calcium pyrovanadate (P2_1/c) by r2SCAN -> volume per atom 14.4 Å^3/atom
ordered Ge0.125Si0.875O2 (Immm) by G0W0 with spin-orbit coupling -> calculated bandgap energy 8.12 eV
intermetallic Zr2Co2Pb (P4/mbm) by r2SCAN -> largest atomic magnetic moment 1.48 Bohr magnetons, magnetization 0.00 T, absolute DOS spin polarization at EF 0.00 %, energy by which FM order is favored over the best competing order -65 meV per magnetic atom
K2AlF5 (P4/mmm) by r²SCAN (on a learned potential's structures, which DFT didn't relax again where its forces were small, with any size correction from that potential's own relaxations) -> Em (F vacancy, 3D) 1.413 eV
ZrBe8Sn7As16 (I-4), (103) surface by r2SCAN (remark: may be polar) -> γ_surf 0.90 J m⁻²
scandium vanadium oxide ScV2O4 (I4_1/amd) by r2SCAN -> degree of elongation of the equilibrium particle shape 1.169, flatness of the Wulff construction 1, Wulff area fraction of the main facet family 47 %, average surface energy of the equilibrium crystal shape 1.48 J m⁻², formation energy of a 5 nm nanoparticle -2.813 eV atom⁻¹, Wulff shape sphericity Ψ 0.91
intermetallic Tm2Cu2Hg (P4/mbm), (310) slab by r2SCAN -> γ_surf 1.33 J m⁻²
Li16Fe8AlB7O32 (C2) by HSE06 -> formation energy -2.19 eV atom⁻¹
OsIn32As7P24 (P2) by r²SCAN+rVV10 -> formation energy -0.26 eV atom⁻¹
magnesium zinc telluride Mg2ZnTe3 (Cc), (010) slab by r2SCAN -> ionisation energy 5.96 eV
mercury cadmium sulfide Hg2CdS3 (Cmc2_1), (100) slab by r²SCAN+rVV10 -> ionisation energy 5.53 eV
AgAsO3 (P-1) by r2SCAN -> formation energy -0.93 eV atom⁻¹